## CuCrTiS4 (P4122)
r2SCAN+rVV10 results
magnetic moment per atom: 0.0 μB/atom